Within DFT-HSE06, a neutral Sn vacancy (V(Sn)) in Sn2In4Au3 (P-3m1) (36-site supercell, all Δμ = 0 relative to the elemental phases) (remark: doubtful: it includes the strain energy of another functional's geometry) is found to have a formation energy of 0.66 eV.
A neutral Nb-on-W antisite in LiNbWO6 (P-421m) (36-atom cell, from the pure elements) was studied in DFT-HSE06 (remark: doubtful: it includes the strain energy of another functional's geometry), where its formation energy equals 0.96 eV.
Within DFT-HSE06, a neutral In-on-Au antisite in Au4In (C2/m) (30-atom cell, Au-rich) (remark: doubtful: it includes the strain energy of another functional's geometry) is found to have a formation energy of 0.46 eV.
A neutral I antisite on the Pt site (I(Pt)) in a sheet of PtAcI (24-site supercell, all Δμ = 0 relative to the elemental phases) was studied in MACE-MPA-0 (machine-learned potential), where its formation energy equals 0.89 eV.
Within DFT-HSE06, a neutral Si vacancy (site 3 of 3) in Sn2GeSi (Cm) (24-atom cell, from the pure elements) (remark: doubtful: it includes the strain energy of another functional's geometry) is found to have a formation energy of 2.16 eV.
A neutral vanadium vacancy (Vac(V)) (14-fold site) in CrV4 (R-3m) (V-rich environment, 35 atoms per supercell) was studied in DFT-PBEsol, where its formation energy equals 3.40 eV.
Within DFT-r2SCAN, a neutral P antisite on the In site (P(In)) (next to 4 As) in ordered InP0.125As0.75Sb0.125 (Fmm2) (32-site supercell, all Δμ = 0 relative to the elemental phases) is found to have a formation energy of 2.59 eV.
Within TM, a neutral Cu vacancy (V(Cu)) (7-fold site) in CuMgAs (P3m1) (54-site supercell, all Δμ = 0 relative to the elemental phases) (remark: doubtful: it includes the strain energy of another functional's geometry) is found to have a formation energy of -0.57 eV.
Within BEEF-vdW, a neutral Pt antisite on the Cu site (Pt(Cu)) (site 5 of 5) in Cu11NiPt4 (Fmmm) (32-site supercell, all Δμ = 0 relative to the elemental phases) (remark: doubtful: it includes the strain energy of another functional's geometry) is found to have a formation energy of 0.42 eV.
Within BLYP, a neutral Ge vacancy (V(Ge)) (site 2 of 3) in Sn3Si4Ge7 (R3) (28-site supercell, all Δμ = 0 relative to the elemental phases) (remark: doubtful: a label or description may not fit the structure that was computed) is found to have a formation energy of 2.46 eV.
A neutral Ca vacancy (V(Ca)) in CaKRbH4 (I4mm) (35-site supercell, all Δμ = 0 relative to the elemental phases) was studied in DFT-HSE06 (remark: doubtful: it includes the strain energy of another functional's geometry), where its formation energy equals 7.40 eV.
Within DFT-HSE06, a neutral P vacancy (V(P)) (site 3 of 4) in ordered AlP0.8As0.2 (Cm) (50-site supercell, all Δμ = 0 relative to the elemental phases) is found to have a formation energy of 4.85 eV.
Within rev-vdW-DF2, a neutral Pd vacancy (V(Pd)) (9-fold site) in Bi2Pd2Sr (P-1) (30-site supercell, all Δμ = 0 relative to the elemental phases) (remark: doubtful: it includes the strain energy of another functional's geometry) is found to have a formation energy of 0.47 eV.
Within DFT-PBEsol, a neutral Cd vacancy (V(Cd)) (site 4 of 4) in SnCd4S4Se (Cm) (30-site supercell, all Δμ = 0 relative to the elemental phases) is found to have a formation energy of 1.10 eV.
A neutral S antisite on the Tl site (S(Tl)) in TlNaS3 (Cm) (30-site supercell, all Δμ = 0 relative to the elemental phases) was studied in DFT-HSE06 (remark: doubtful: it includes the strain energy of another functional's geometry), where its formation energy equals 2.28 eV.
A neutral O vacancy (V(O)) (next to 2 Nb) in Nb2Ba3NaO9 (P-3m1) (30-site supercell, all Δμ = 0 relative to the elemental phases) was studied in DFT-r2SCAN, where its formation energy equals -0.31 eV.
A neutral Se-on-S antisite (site 2 of 4) in Cd5S4Se (Cm) (30-atom cell, from the pure elements) was studied in DFT-r2SCAN, where its formation energy equals 0.12 eV.
Within DFT-r2SCAN, a neutral Pd vacancy (V(Pd)) (site 3 of 5) in AuPd14Sc (P4/mmm) (32-site supercell, all Δμ = 0 relative to the elemental phases) is found to have a formation energy of 1.52 eV.
A neutral N vacancy (V(N)) in AgNCO (R3m) (32-site supercell, all Δμ = 0 relative to the elemental phases) was studied in DFT-r2SCAN (remark: doubtful: the cell's symmetry or starting geometry may have kept it from a lower structure), where its formation energy equals 1.97 eV.
A neutral Hf vacancy (V(Hf)) in Pd2PtHf (P4/mmm) (32-site supercell, all Δμ = 0 relative to the elemental phases) was studied in DFT-HSE06 (remark: doubtful: it includes the strain energy of another functional's geometry), where its formation energy equals 4.43 eV.
Within DFT-r2SCAN, the neutral O interstitial (O(i)) in NiRhCaSi2 (I-4m2) (25-site supercell, all Δμ = 0 relative to the elemental phases) is found to have a formation energy of -1.87 eV.
A neutral Co vacancy (14-fold site) in TiFe2Co5 (I4/mmm) (32-atom cell, from the pure elements) was studied in DFT-r2SCAN (remark: doubtful), where its formation energy equals 2.08 eV.
Within DFT-r2SCAN, a neutral N vacancy (site 3 of 7) in Ga6AlN7 (Cm) (28-atom cell, from the pure elements) is found to have a formation energy of 4.56 eV.
Within DFT-HSE06, a neutral Cu antisite on the Mg site (Cu(Mg)) in ZnCuLaMg (F-43m) (32-site supercell, all Δμ = 0 relative to the elemental phases) (remark: doubtful: it includes the strain energy of another functional's geometry) is found to have a formation energy of 0.91 eV.